DFT results

| formula | system | functional | remark | result |
|---|---|---|---|---|
| dissociation of adsorbed Ir(CH₂CHCH₂)₂ into adsorbed Ir(CH₂CHCH₂)(CH₂CCH₂) and H on Ir(211) | - | harmonic transition-state theory on r2SCAN+rVV10//rev-vdW-DF2 | the same calculation in rev-vdW-DF2 missed its lab check on barriers | log10 of the forward rate constant in s⁻¹ (200 °C) 8.0; log10 of the forward rate constant in s⁻¹ (300 °C) 8.9; log10 of the forward rate constant in s⁻¹ (400 °C) 9.6; log10 of the backward rate constant in s⁻¹ (300 °C, per site at unit coverages) 3.4 |
| dissociation of adsorbed CH₃C(CH₂)CHC(CH₂)CH₂ into adsorbed CH₃C(CH)CHC(CH₂)CH₂ and H on Ru(10-15) | - | harmonic transition-state theory on r2SCAN+rVV10//rev-vdW-DF2 | the same calculation in rev-vdW-DF2 missed its lab check on barriers | log10 of the forward rate constant in s⁻¹ (200 °C) 6.1; log10 of the forward rate constant in s⁻¹ (300 °C) 7.4; log10 of the forward rate constant in s⁻¹ (400 °C) 8.3; log10 of the backward rate constant in s⁻¹ (300 °C, per site at unit coverages) 8.3 |
| elementary step CH₃C(CH₂)N* + O* → CH₃C(CH)N* + OH* on Co(0001) | - | harmonic transition-state theory on optB88-vdW//rev-vdW-DF2 | the same calculation in rev-vdW-DF2 missed its lab check on barriers | log10 of the forward rate constant in s⁻¹ (200 °C, per site at unit coverages) 1.7; log10 of the forward rate constant in s⁻¹ (300 °C, per site at unit coverages) 3.8; log10 of the forward rate constant in s⁻¹ (400 °C, per site at unit coverages) 5.2; log10 of the backward rate constant in s⁻¹ (300 °C, per site at unit coverages) 5.9 |
| CH* -> C* + H* on Si-terminated Mo₅Si₃(110) | - | harmonic transition-state theory on optB88-vdW//rev-vdW-DF2 | the same calculation in rev-vdW-DF2 missed its lab check on barriers | log10 of the forward rate constant in s⁻¹ (200 °C) -2.7; log10 of the forward rate constant in s⁻¹ (300 °C) 0.1; log10 of the forward rate constant in s⁻¹ (400 °C) 2.0; log10 of the backward rate constant in s⁻¹ (300 °C, per site at unit coverages) 5.1 |
| the reaction CH3NCHC(CH2)O* → CH3NCC(CH2)O* + H* on Ni-terminated δ-Ni2Si(100) (axes b < a < c) | - | harmonic transition-state theory on rev-vdW-DF2 | this method missed its lab check on barriers | log10 of the forward rate constant in s⁻¹ (200 °C) 4.7; log10 of the forward rate constant in s⁻¹ (300 °C) 6.3; log10 of the forward rate constant in s⁻¹ (400 °C) 7.4; log10 of the backward rate constant in s⁻¹ (300 °C, per site at unit coverages) 10.5 |
| COH* dissociation into OH* and C* on Mo(110) | - | harmonic transition-state theory on rev-vdW-DF2 | this method missed its lab check on barriers | log10 of the forward rate constant in s⁻¹ (200 °C) 5.4; log10 of the forward rate constant in s⁻¹ (300 °C) 6.6; log10 of the forward rate constant in s⁻¹ (400 °C) 7.5; log10 of the backward rate constant in s⁻¹ (300 °C, per site at unit coverages) -5.7 |
| the reaction BHN(C(CH3)(NCH3))(CH3)* → BN(C(CH3)(NCH3))(CH3)* + H* on Cu(111) | - | harmonic transition-state theory on r2SCAN+rVV10//rev-vdW-DF2 | the same calculation in rev-vdW-DF2 missed its lab check on barriers | log10 of the forward rate constant in s⁻¹ (200 °C) 11.6; log10 of the forward rate constant in s⁻¹ (300 °C) 12.0; log10 of the forward rate constant in s⁻¹ (400 °C) 12.3; log10 of the backward rate constant in s⁻¹ (300 °C, per site at unit coverages) 10.3 |
| cleavage of hydrogen from surface-bound AlHF₂, with AlF₂ and H both staying adsorbed, on RuAl(100) terminated by aluminum | - | harmonic transition-state theory on rev-vdW-DF2 | this method missed its lab check on barriers | log10 of the forward rate constant in s⁻¹ (200 °C) 1.8; log10 of the forward rate constant in s⁻¹ (300 °C) 3.8; log10 of the forward rate constant in s⁻¹ (400 °C) 5.2; log10 of the backward rate constant in s⁻¹ (300 °C, per site at unit coverages) 8.9; log10 of the reaction probability per collision from the gas (300 °C) 0.0 |
| surface reaction AlH(CH₃)₂_ads → AlH(CH₃)_ads + CH₃_ads at the Al/Rh-terminated (110) surface of RhAl | - | harmonic transition-state theory on rev-vdW-DF2 | this method missed its lab check on barriers; a bond is so stretched that an adsorbate may be little more than its pieces; only an estimate, as no saddle converged | log10 of the forward rate constant in s⁻¹ (200 °C) 9.4; log10 of the forward rate constant in s⁻¹ (300 °C) 9.8; log10 of the forward rate constant in s⁻¹ (400 °C) 10.1; log10 of the backward rate constant in s⁻¹ (300 °C, per site at unit coverages) 8.6 |
| *AlH(CH₃)Cl → *Al(CH₃)Cl + *H on the Al/Ni-terminated NiAl(110) facet | - | harmonic transition-state theory on RPBE//rev-vdW-DF2 | - | log10 of the forward rate constant in s⁻¹ (200 °C) 12.7; log10 of the forward rate constant in s⁻¹ (300 °C) 12.8; log10 of the forward rate constant in s⁻¹ (400 °C) 12.9; log10 of the backward rate constant in s⁻¹ (300 °C, per site at unit coverages) 11.5; log10 of the reaction probability per collision from the gas (300 °C) 0.0 |
| HF* → F* + H* on Al-terminated θ-CuAl₂(001) | - | harmonic transition-state theory on optB88-vdW//rev-vdW-DF2 | the same calculation in rev-vdW-DF2 missed its lab check on barriers; the saddle is mainly another motion than the bond's breaking | log10 of the forward rate constant in s⁻¹ (200 °C) 12.4; log10 of the forward rate constant in s⁻¹ (300 °C) 12.5; log10 of the forward rate constant in s⁻¹ (400 °C) 12.6; log10 of the backward rate constant in s⁻¹ (300 °C, per site at unit coverages) -3.2; log10 of the reaction probability per collision from the gas (300 °C) -0.3 |
| reaction Rh(EtCp)(cod)* → Rh(cyclo[C(CHCH3)CHCHCHCH])(cod)* + H* on Rh(111) | cod: 1,5-cyclooctadiene | harmonic transition-state theory on rev-vdW-DF2 | this method missed its lab check on barriers | log10 of the forward rate constant in s⁻¹ (200 °C) 10.4; log10 of the forward rate constant in s⁻¹ (300 °C) 10.8; log10 of the forward rate constant in s⁻¹ (400 °C) 11.1; log10 of the backward rate constant in s⁻¹ (300 °C, per site at unit coverages) -5.6; log10 of the reaction probability per collision from the gas (300 °C) 0.0 |